trivalent germanium bonded to three other Ge atoms near the Ge(001)/GeO₂ interface (nitrided GeO₂), 0.9 Å into the Ge from interface 1, total charge 0, reaction: Ge• + H2 → Ge-H + H
functional: LC-ωPBE
remark: one path at one site in one model; the released atom ends up bonded, not free; not checked against measurements
Ea,fwd: 1.37 eV

amorphous SiO2, reaction Si-O + H2O → Si-OH + H-O of one molecule with one Si-O bond, at one 1.63 Å bond picked for a low transition state, with the attacked Si bonded to 4 O, and the leaving O to 2 Si at an angle of 117° to the bond
functional: PBE0-D3(BJ) on r2SCAN+rVV10 geometries
remark: a learned potential made the glass; the attacked bond doesn't fully break
theoretical E_LUMO − E_HOMO at Γ for the TS cell: 8.02 eV
theoretical zone-center band gap of the reacted supercell: 7.85 eV

ZnInGaO4 in R3m, As on Ga's site, ordered model, neutral, averaged over directions
functional: PBEsol (partly with r2SCAN force constants) + T-matrix and Boltzmann transport
remark: the same calculation in r2SCAN missed its lab check; the real, disordered material conducts heat much less well
lattice thermal conductivity κL (300 K, 1e17 defects/cm³): 23.2 W m⁻¹ K⁻¹
lattice thermal conductivity at 300 K for a defect concentration of 1 × 10¹⁸ cm⁻³: 23.1 W m⁻¹ K⁻¹
κph (T = 300 K, n_def = 1 × 10¹⁹ cm⁻³): 21.9 W m⁻¹ K⁻¹
κL at 300 K with 1 × 10²⁰ defects/cm³: 17.3 W m⁻¹ K⁻¹
lattice part of the thermal conductivity at 300 K with 1 × 10²¹ defects per cm³: 9.54 W m⁻¹ K⁻¹

uncovered (111) face of CoSi₂ with a terminal silicon–cobalt–silicon trilayer, S atom (bonded to H and C, and to Co of the surface) of intact adsorbed BuSH, coverage 0.91 per nm²
functional: r2SCAN+rVV10
length of the S–H bond: 1.36 angstrom
length of the S–C bond: 1.85 angstrom
adsorbate–surface S–Co bond length: 2.25 angstrom
vertical offset Δz from the highest non-H atom of the pre-adsorption surface: 1.9 angstrom

w-GaN with 12.5% Ge and 4.17% compensating vacancies on the cation sublattice, stress-free, one quasi-random Ga40Ge6N48 cell
functional: r2SCAN+rVV10
mean Bader charge on Ga atoms: 1.67 e
mean Bader charge on Ge atoms: 2.08 e
mean Bader charge on N atoms: -1.66 e

CF₃COOH on a distorted clean cubic TaN(100) surface, coverage 0.65 per nm², intact
functional: r2SCAN+rVV10
remark: the thin slab distorts; the surface is metastable, as it has a lower form
shortest O(adsorbate)-Ta(surface) bond length: 2.03 angstrom
shortest C(adsorbate)-Ta(surface) bond length: 2.27 angstrom
largest C-O bond length change, adsorbed minus free molecule: 0.201 angstrom
largest C-C bond length change upon adsorption: -0.028 angstrom
largest C-F bond length change, adsorbed minus free molecule: 0.019 angstrom

ZrO₂ (zirconia) in P4₂/nmc, tetragonal structure, in shear on (010) along [001], other stresses relaxed
functional: r²SCAN
τ_true(γ = 1.4%): 0.41 GPa
τ_true(γ = 2.4%): 0.62 GPa
τ_true(γ = 3%): 0.67 GPa
τ_true(γ = 3.5%): 0.72 GPa
τ_true(γ = 4.4%): 0.78 GPa
τ_true(γ = 5.2%): 0.83 GPa

SiH₂Cl₂ adsorbed on Si₀.₅Ge₀.₅(100) with OH on the Si and H on the Ge of each dimer, on alternate sides of the row, coverage 0.82 per nm², intact
functional: ωB97M-V//r2SCAN+rVV10
remark: not checked against measurements; one random arrangement of the alloy
adsorption energy (negative if bound): -0.57 eV

wurtzite AlN alloyed with In at 50% of the cation sites, stress-free, one quasi-random Al24In24N48 cell, single domain
functional: r2SCAN+rVV10
remark: not checked against measurements
piezoelectric coefficient e33: 1.33 C m⁻²
piezoelectric coefficient e31: -0.59 C m⁻²
piezoelectric coefficient e15: -0.41 C m⁻²
effective e31 of a clamped film: -1.05 C m⁻²

bare monoclinic HfO2(001), etch step COF2(g) → COF (on 1 Hf and 1 O) + F (on 2 Hf) (COF2 breaking its C-F bond), 1.06 nm² cell
functional: HSE06-D3(BJ)//r2SCAN+rVV10
remark: not checked against measurements; the surface is metastable, as it has a lower form
adsorption energy before reaction (negative if bound): -0.77 eV
reaction energy with the separated reactants as the zero of energy: -3.52 eV

amorphous Ga2O3, Ga atom (bonded to 4 O; to 5 O without the defect; 2.61 Å from the defect) at an O vacancy (charge +2; the missing O was bonded to 3 Ga; nearest metals Ga at 2.6 Å, Ga at 2.8 Å, Ga at 2.8 Å, Ga at 3.0 Å and Ga at 3.2 Å)
functional: LAK on r2SCAN geometries
remark: such values missed their lab check; a learned potential made the glass
⁷¹Ga C_Q: 12.3 MHz

Rh(CH₂CHCH₂)₃ + Si₂H₆ → RhH(CH₂CHCH₂)₂ + CH₂CHCH₂SiH₂SiH₃ ligand-exchange transition state in the gas phase, singlet path
functional: ωB97X-D3(BJ)
breaking Rh–C bond length: 2.41 angstrom
Mayer bond order of the breaking Rh–C bond: 0.29
breaking Si–H bond length: 2.25 angstrom
Mayer bond order of the breaking Si–H bond: 0.10
distance between the Rh and H atoms of the bond being made: 1.55 angstrom
Mayer's bond order for the nascent rhodium-hydrogen bond: 0.69

AlMe2Cl adsorbed on a free monolayer of WSe2, coverage 0.66 per nm², intact
functional: rev-vdW-DF2//r2SCAN+rVV10
remark: not checked against measurements; counts from the monomer, though the vapour can be largely dimers
adsorption energy (negative if bound): -0.52 eV

amorphous Si3N4 with 4.3 NH2 and 4.3 NH per nm², reaction Ru(PhEt)(Et-chd) → Ru(PhEt)* + Et-chd (Ru(PhEt)(Et-chd) = (1-ethyl-1,4-cyclohexadiene)(ethylbenzene)ruthenium) at a full inhibitor layer of butanal (bound by butanal → C4H8O*; 0.9 per nm²), 1.16 nm² cell
functional: optB88-vdW//r2SCAN+rVV10
remark: not checked against measurements; from a constrained structure, not a true saddle; its edge-sharing tetrahedra may be unusually reactive; one patch of a glass that a learned potential made; the slab has a lower form
ETS relative to the separated reactants: 0.30 eV
ΔE‡ (from the adsorbed state): 1.60 eV
ΔETS = ETS(with inhibitor) − ETS(without inhibitor), best site on each surface: -0.64 eV

lanthanum interstitial in amorphous Al₂O₃, charge +3, mean over cells' lowest sites
functional: r²SCAN
remark: this method missed its lab check; a learned potential made the glass
nearest-neighbor distance of La: 2.30 angstrom

wurtzite AlN alloyed with Sc at 27.1% of the cation sites, (0001) film at 0% biaxial strain, one quasi-random Al35Sc13N48 cell
functional: HSE06 on r2SCAN+rVV10 geometries
remark: this method missed its lab check
theoretical bandgap (counting any defect levels): 4.80 eV

one bismuth atom on a suspended hexagonal BN single layer with one boron monovacancy
functional: rev-vdW-DF2 on r2SCAN+rVV10 geometries
remark: not checked against measurements; the saddle is unconfirmed; assumes that the spin changes freely
penetration barrier through the sheet from the landing site: 6.65 eV

amorphous In-Ga-Zn-O (In:Ga:Zn = 5:1:3), O atom (bonded to 3 In and 1 Ga; 3.05 Å from the defect) at interstitial H (charge +1; as a hydroxyl; nearest metals Zn at 2.4 Å, In at 2.7 Å, Ga at 2.8 Å, In at 2.8 Å and Zn at 3.0 Å)
functional: HSE06 on r2SCAN geometries
remark: such values missed their lab check; a learned potential made the glass
¹⁷O quadrupolar coupling constant C_Q: 2.33 MHz

hydroxylated α-Al2O3(0001), with 15.3 bridging OH per nm², In atom (bonded to 3 Cl, and to 2 O of the surface) of intact adsorbed InCl3, coverage 0.73 per nm²
functional: PBEsol ΔSCF on r2SCAN+rVV10 geometries
remark: its lab check passed, but had no case like this; its calibration, in a metal, may not carry over
BE(In 3d5/2) relative to E_vac of the surface prior to adsorption (single-line experimental calibration): 449.20 eV

w-Al₀.₆₇Sc₀.₃₃N with 6.25% Ge and 2.08% compensating vacancies on the cation sublattice, stress-free, one quasi-random Al28Sc16Ge3N48 cell, uniform polarization reversal through the layered hexagonal structure
functional: LDA
remark: the same calculation in r2SCAN+rVV10 missed its lab check; real films switch at far lower fields
intrinsic switching field from the maximum slope of the energy path, forward: 10.5 MV/cm
theoretical intrinsic coercivity from the steepest slope of the polarization-reversal path, backward: 11.3 MV/cm

bare Cu(111), inhibitor layer of trimethoxy(propyl)silane (bound by Si(nPr)(OMe)3 → SiC6H15O3* + ½ H2), 1.48 nm² cell
functional: optB88-vdW//r2SCAN+rVV10
remark: r2SCAN+rVV10 missed its lab check on layers' densities and losses; the full layer is bonded otherwise than a lone molecule; the full layer is unfavourable at 200 °C and 100 Pa; this layer may not form
ΔE_rxn per added molecule, 1.3 → 2 nm⁻²: -0.12 eV
ΔE_rxn per added molecule, 2 → 2.7 nm⁻²: 1.35 eV

a-Si₂N₂O (NH₂: 1.7 nm⁻², OH: 3.4 nm⁻², NH: 3.4 nm⁻²), reaction N-H* + HfCp(NMe2)3 → N-Hf(C5H5)(NMe2)2* + HNMe2 (HfCp(NMe2)3 = (cyclopentadienyl)tris(dimethylamido)hafnium), 1.18 nm² cell, gas at 10 Pa
functional: transition-state theory on r2SCAN+rVV10
remark: this method missed its lab check on sticking probabilities; a lower path may exist; its edge-sharing tetrahedra may be unusually reactive; one patch of a glass that a learned potential made; the slab has a lower form; with estimated vibrations
lg(r_net / s⁻¹) per site, competing pathways excluded, T = 150 °C: 1.4
lg(r_net / s⁻¹) per site, competing pathways excluded, T = 250 °C: 0.5
lg(r_net / s⁻¹) per site, competing pathways excluded, T = 350 °C: -0.1
lg(r_net / s⁻¹) per site, competing pathways excluded, T = 450 °C: -0.4

SiFI₂/TaSi₂(101̄2) (Si-terminated)
functional: rev-vdW-DF2
remark: this method missed its lab check; some starts fell apart, so it may be short-lived
formation energy w.r.t. HF(g) + SiH₄(g) + HI(g) + H₂(g): -3.84 eV

reaction Ru(C2H5)Cp(CO)2* → Ru(C2H4)Cp(CO)2* + H* on Ru(0001) precovered with 7.5 H per nm², 1.59 nm² cell
functional: RPBE//rev-vdW-DF2
forward activation barrier from the adsorbed reactant: 0.96 eV
ETS − E(gas-phase reactant): 0.92 eV
ETS(covered) − ETS(clean), both relative to the gas phase: 0.28 eV